GdFeO₃ (gadolinium orthoferrite) (Pnma); PBE0; bulk modulus 193 GPa [expt.: bulk modulus 182 GPa (GdFeO3-type perovskite, isothermal, from high-pressure compression)]